DFT results

| Compound | Method | Energy relative to the initial configuration [eV] |
|---|---|---|
| Si: silicon with 1 B and 2 P added, and 2 Si removed, in charge state +1, structure 997fb9 | PBEsol | 0.62 |